r2SCAN+U gives SrFe(TeO3)2 (C2/c) an electric field gradient (EFG) V_zz at tellurium nuclei of -46.9 ×10²¹ V/m² and a tellurium electric field gradient (EFG) asymmetry parameter of 0.46.